First-principles data

elemental silicon, interstitial Ti atom (Ti(i)), charge +1, spin 3/2, about Td symmetry, nucleus: Si with 4 Si at 2.35 to 2.36 Å, 4.53 Å from the atom with the most spin, mean of 12 alike by r²SCAN on HSE06 geometries -> Voronoi atomic spin population ρ 0.007 electrons